Calculated properties

r2SCAN predicts that orthorhombic Li3NbO4 in Pmn21 has a calculated density of 3.31 g/cm3, an energy relative to competing phases of 21 meV/atom and an atomisation energy per atom of 5.42 eV per atom.
r2SCAN gives monoclinic FeAsSe in P21/c a calculated density of 7.13 g/cm3, an atomisation energy per atom of 3.58 eV per atom and an electronic DOS g(EF) of 0.10 per eV per atom. Measurements on it find a density of 7.24 g/cm³ (arsenopyrite type, 298 K, X-ray density).
rev-vdW-DF2 predicts that rhombohedral La2CI2 in R-3m has a calculated density of 5.80 g/cm3 and an energy relative to competing phases of 169 meV/atom.
r2SCAN predicts that orthorhombic WReRh in Ama2 has a calculated density of 17.76 g/cm3, an energy relative to competing phases of 155 meV/atom, an atomisation energy per atom of 6.99 eV per atom and an electronic DOS g(EF) of 0.86 per eV per atom.
r2SCAN gives orthorhombic Ba5(BO3)3Br in C2221 a calculated density of 4.96 g/cm3, an energy relative to competing phases of -3 meV/atom and an atomisation energy per atom of 6.10 eV per atom.
rev-vdW-DF2 predicts that triclinic AuTeBr7 in P1 has a calculated density of 4.96 g/cm3 and an energy relative to competing phases of 10 meV/atom.
r2SCAN+rVV10 predicts that CsPb2Br5 in Cmmm has a calculated density of 5.13 g/cm3, an energy relative to competing phases of 67 meV/atom and an atomisation energy per atom of 3.08 eV per atom.
r2SCAN+U predicts that monoclinic LiCrV6O8 in P2/m has a calculated density of 5.31 g/cm3 and an energy relative to competing phases of 55 meV/atom.